Computed values

We ran r2SCAN on the (101) face of Ir5MoV4 (space group P4/mmm) (8.1 Å thick layer) and found that its mean density of states in a window of roughly ±0.2 eV centred on EF is 0.888 states/eV per atom. We ran r2SCAN on Ta3Rh (space group Pm-3n) and found that its unit-cell parameter a is 5.143 Å, its theoretical density is 15.76 g cm⁻³, its average nearest-neighbor distance ⟨dNN⟩ is 2.648 Å and its mean Rh–neighbor distance (12 nearest neighbors) is 2.875 Å. When the (110) face of NiPt2Mg8 (space group C2/m) (8.5 Å thick layer) is calculated with r2SCAN, the average nearest-neighbor distance ⟨dNN⟩ is 2.608 Å, the film thickness t from the outermost nuclear positions is 7.955 Å and the minimum distance between any two atoms is 2.581 Å. When neutral antisite Zn on the Nb sublattice (ZnNb) in ZnPd9Nb2 (space group P4/mmm) (24-atom host supercell) is calculated with PBEsol (remark: doubtful: the average over energy may be far from the value at the Fermi level itself, and can even change the other way), the mean density of states in a window of roughly ±0.4 eV centred on EF is 0.549 states/eV per atom. We ran r2SCAN on In substituting for Mo in MgMoF6 (space group R-3) (1 in 4) (remark: doubtful: the average over energy may be far from the value at the Fermi level itself, and can even change the other way) and found that its mean density of states in a window of roughly ±0.4 eV centred on EF is 0.256 states/eV per atom. When the (100) face of Bi3InTe4 (space group I4/mmm) (12.8 Å thick layer) is calculated with HSE03 (remark: doubtful), the mean density of states in a window of roughly ±0.2 eV centred on EF is 0.441 states/eV per atom. We ran r2SCAN on the (110) surface of Ta4W3Mo4 (space group C2/m) (13.3 Å film) and found that its E_surf is 3.22 J m-2. We ran r²SCAN+SOC on the (11-20) face of ordered SrMg0.5Zn0.5 (space group R3m) (4.7 Å thick layer) and found that its work function Φ is 2.71 eV.